Computed values

At the r2SCAN+rVV10 level, tetragonal BaSrCa₂Sb₂O (I4mm, #107) (for T = 600 K) shows a lattice thermal conductivity κ_L of 1.9 W m⁻¹ K⁻¹, an isotopically pure lattice thermal conductivity of 1.9 W m⁻¹ K⁻¹, a lattice contribution to the thermal conductivity with 100 nm grains of 1.5 W m⁻¹ K⁻¹, a lattice thermal diffusivity of 1.3 mm²/s, a volumetric heat capacity at constant volume of 1.42 MJ/(m³ K) and an anharmonic phonon line width in % of frequency (heat-capacity-weighted average) of 5.6.
At the DFT-r2SCAN level, tetragonal Tb₂Au₂In (P4/mbm, #127) shows a plasma frequency along the a axis of 2.9 eV and a plasma frequency ω_p along c of 5.2 eV.